Calculated properties

* CH₃N(C)CH₂CN(CH₃)CH₃ + O → CH₃N(C)CH₂CN(CH₂)CH₃ + OH reaction with all species adsorbed on Ni(111): optB88-vdW//rev-vdW-DF2 (remark: the same calculation in rev-vdW-DF2 missed its lab check) reaction barrier referenced to the separately adsorbed reactants 1.44 eV
* pristine copper (111) substrate, O atom (bonded to S, and to Cu of the surface) of intact adsorbed SO2, coverage = 1.14/nm2: PBEsol ΔSCF on r²SCAN+rVV10 geometries (remark: not checked against measurements) O 1s binding energy shift relative to O bonded to S in gas-phase SO₂ (work function of the adsorbate-free surface added) -4.65 eV
* interstitial hydrogen in low-density amorphous InGaZnO₄ (5.53 g/cm³), mean across samples: HSE06 (relaxed in HSE06) (remark: a learned potential made the glass; the activation energy is too high, to judge by measurements) long-range diffusion barrier relative to the most stable site, q = +1 1.39 eV
* the gas-phase reaction BiH2(SiMe3) → BiH + SiHMe3: ωB97M(2)//PBE0-D3(BJ) (remark: not checked against measurements; spin-orbit coupling is treated only roughly) reaction enthalpy at 298 K 41.2 kJ mol⁻¹
* ZrO₂:Sr (Pca2₁, 3.12% cation-site substitution, 1.56% of O sites vacant for charge balance), film orientation (111), 0% biaxial strain, single quasi-random Zr₃₁SrO₆₃ supercell, lowest unconstrained path located for switching 32 formula units: HSE06 on r²SCAN+rVV10 geometries (remark: not checked against measurements) barrier height for polarization switching 28.8 meV per formula unit
* gas-phase dissociative electron attachment e⁻ + TiF3(NMe2) → TiF3 + NMe2⁻: r²SCAN-D4//ωB97X-D3(BJ) (remark: not checked against measurements) thermodynamic threshold energy at 0 K 2.87 eV
* Bi-doped m-ZrO₂ (P21/c), 18.8 cat% Bi, with 4.69% compensating O vacancies, 0 GPa, Zr₂₆Bi₆O₆₁ quasirandom supercell, single configuration: DFT-HSE06 (remark: not checked against measurements) ε∞ (mean) 4.74
* cyclic adsorbate cyclo[CH₂CH₂CH₂CH₂CHCH] on a Ru(0001) slab: optB88-vdW//rev-vdW-DF2 (remark: the same calculation in rev-vdW-DF2 missed its lab check) adsorption energy (negative values indicate binding) -1.37 eV, formation energy (reference species: CH₄(g), H₂(g)) 3.85 eV
* lone Ti atom on free-standing graphene with a single C vacancy, strained by +4% biaxially: r²SCAN+rVV10 (remark: this method missed its lab check; the saddle is unconfirmed) energy at the penetration transition state, referenced to the free atom -5.80 eV, relative energy of the pass-through transition state (zero: Ti atom in its bulk) -0.93 eV, energy relative to an adatom on the pristine sheet at the transition state for passing through -3.85 eV
* B₂H₆ adsorbate on dimerized Si₀.₅Ge₀.₅(100), 2×1 reconstruction, every dimer atom carrying exactly one H, molecularly adsorbed at 0.82 per nm²: r²SCAN+rVV10 (remark: one random arrangement of the alloy) nearest nonbonded approach of adsorbate H to surface Ge 3.24 Å, largest-magnitude change in B-H bond length on adsorption (signed) 0.004 Å
* reaction MoCp(CO)2(NO)* → MoCp(CO)2* + NO* on Mo(110): harmonic transition-state theory on rev-vdW-DF2 (remark: this method missed its lab check on barriers; an earlier saddle may be higher; it probably has a faster way to split) log10 k_fwd (s⁻¹) at 200 °C 7.3, log10 k_fwd (s⁻¹) at 300 °C 8.3, log10 k_fwd (s⁻¹) at 400 °C 9.0, log10 of the site-normalized backward rate constant in s⁻¹ at unit coverages, 300 °C 4.1, log10 of the probability of reaction per surface impingement from the gas at 300 °C 0.0
* one Ar atom on free-standing graphene with a six-atom hole (one ring) whose 6 rim atoms are replaced by O: RPBE-D3(0) on r²SCAN+rVV10 geometries (remark: r2SCAN+rVV10 missed its lab check on the few such cases measured; partly strain, at r2SCAN+rVV10's lattice constant) ΔE (free gas → permeation TS) 0.58 eV, penetration barrier relative to the physisorption minimum 0.67 eV
* amorphous In-Zn oxide (In:Zn = 1:3), In atom (bonded to 6 O; 3.83 Å from the defect) at an O vacancy holding two H (charge +2; as one H on metal and a hydroxyl; the missing O was bonded to 2 In and 2 Zn; nearest metals Zn at 1.8 Å, Zn at 2.3 Å, In at 2.5 Å, In at 2.6 Å and Zn at 2.8 Å): HSE06 on r²SCAN geometries (remark: such values missed their lab check, which had only other elements; a learned potential made the glass) ¹¹⁵In quadrupolar coupling constant C_Q -82 MHz
* NH₂/NH-terminated amorphous Si₃N₄ (4.3 NH₂/nm², 4.3 NH/nm²), reaction RuCpEt(CO)2 → RuC9H10O2* (in which the surface's Si-N bond parts; RuCpEt(CO)2 = dicarbonyl(cyclopentadienyl)(ethyl)ruthenium) at a full inhibitor layer of acetic acid (bound by AcOH + NH2* → C2H3O2* + NH3; 4.3 per nm²), less one molecule per cell,, 1.16 nm² slab cell, gas phase at 10 Pa: transition-state theory on HSE06-D3(BJ)//r²SCAN+rVV10 (remark: not checked against measurements; its edge-sharing tetrahedra may be unusually reactive; one patch of a glass that a learned potential made; the product can fall back, so it assumes a further step that takes 1 s; the slab has a lower form; with estimated vibrations) log10 of the net turnover frequency in s⁻¹ at 150 °C, neglecting competing reactions -10.2, log10 of the net turnover frequency in s⁻¹ at 250 °C, neglecting competing reactions -8.9, log10 of the net turnover frequency in s⁻¹ at 350 °C, neglecting competing reactions -9.3
* Cd-doped GaAs (F-43m, 8.1×10²⁰ cm⁻³, 3.7% of Ga sites substituted), periodically repeated neutral dopants, lattice constants fixed at the undoped r2SCAN values, no SOC: LAK on r²SCAN geometries (remark: not checked against measurements) number of valence-band holes per acceptor 1
* Ru2Si (Pnma), free-standing 0.99 nm thick (001) film, 16 atomic layers, both faces Si-terminated and cut 0.24 Å above the next Ru layer, 300 K, current along [100]: DFT-r2SCAN (remark: not checked against measurements) ballistic electrical conductance per unit width with a rigid -0.2 eV shift of the Fermi level 5.01 G₀/nm, ballistic electrical conductance per unit width with a rigid -0.1 eV shift of the Fermi level 5.08 G₀/nm, ballistic electrical conductance per unit width with a rigid +0.1 eV shift of the Fermi level 5.15 G₀/nm, ballistic electrical conductance per unit width with a rigid +0.2 eV shift of the Fermi level 5.28 G₀/nm
* α-Al₂O₃ (R3̄c), Cu interstitial, charge 0, spin 1/2, about C1 symmetry, nucleus: Cu with 6 O at 2.01 to 2.35 Å and 2 Al at 2.12 to 2.28 Å, part of the defect, 2.12 Å from the atom with the most spin: DFT-HSE06 (remark: transition-metal guests' couplings missed their lab check; this charge is never the stable one) ⁶³Cu isotropic hyperfine constant 2693 MHz, ⁶³Cu anisotropic HFCC T with A∥ = A_iso + 2T 67.0 MHz
* 3R-MoS₂, Ru interstitial: r²SCAN+rVV10 with HSE06 band edges (remark: a lower state may be missing; less sure for a partly filled d or f shell; a charge may not be stable) transition level ε(-2/-1) measured from the VBM 1.18 eV, transition level ε(-2/-1) measured down from the CBM 0.25 eV
* Sb-doped SiGe (F-43m, 7.3×10²⁰ cm⁻³, 3.12% of Si sites substituted), ordered alloy supercell, periodic charge-neutral doping, pristine r2SCAN lattice constants, SOC not included: DFT-r2SCAN (remark: the same calculation in HSE06 missed its lab check) theoretical ΔEg (undoped host, same electron density, jellium background) -0.008 eV, optical effective mass of the undoped host with the same number of electrons added in a jellium background 0.369 m_0, Drude plasma frequency of the pristine host with the same electron concentration and a uniform compensating background 1.65 eV
* R-stacked bilayer of trigonal prismatic MoSe₂ with the top-layer anions directly above the bottom-layer metal atoms, P = 0.5 GPa along the layer normal, ABC notation starting at the bottom, uppercase for anion sites: optB86b-vdW (remark: not checked against measurements) potential step ΔV (upper minus lower vacuum) -59.6 mV, rigid-layer shear mode frequency 19.3 cm^-1, ω_LBM (rigid layers) 32.3 cm^-1, energy difference between the two topmost valence bands at K 65 meV, average electrostatic potential at the top-layer atoms relative to the bottom-layer atoms -56.5 mV
* a vacancy of Al paired with O in place of N at the 180° domain wall on (11-20) in wurtzite AlN, the armchair inversion boundary, charge -2, defect at (0.333, 0.667, 0) and (-0.333, 0.333, 0) of the non-polar parent's cell, one defect per 107 Å² of wall, wall moving held flat: r²SCAN on r²SCAN+rVV10 geometries (remark: not checked against measurements; uncorrected for its images' field, which can attract the wall) overall activation energy for the domain wall to cross the defect, easier direction 2.429 eV, overall DW propagation barrier across the defect site (harder direction) 2.513 eV
* MoCoB (Pnma), r2SCAN-relaxed structure, b < a < c: LAK Sharvin conductance per unit area through the (111) plane 0.231 ×10¹⁵ S/m²
* hydrogen interstitial (H_i) in amorphous Ga-Zn oxide with Ga:Zn = 1:1, S7 (162-atom structural model): HSE06 (relaxed in HSE06) (remark: a learned potential made the glass; not checked against measurements; the RPA puts such levels lower in energy) E_CBM − ε(+1/-1) for the lowest-energy site at each q (hydride only at q = -1) -0.21 eV, E_CBM − ε(+1/-1), each charge state in its own ground-state site -0.21 eV
* CH₃CCH₂_ad → CH₃CCH_ad + H_ad on TiSi₂(021) (C49 phase, Si termination, axes b > c > a): RPBE//rev-vdW-DF2 (remark: not checked against measurements) reaction energy with each species adsorbed separately -0.02 eV